Calculated properties

Formula  Space group  Case  Functional  Remark  Result
ordered Sn2.5Ge1.5C  #8  -  PET-MAD-S 1.6 (machine-learned potential)  without LO-TO splitting  top optical phonon 567 cm-1
Sn2Si5Ge7  #44  Imm2-type order, 43% pairs of dissimilar atoms  GFN1-xTB (tight binding)  -  calculated smallest direct gap 0.275 eV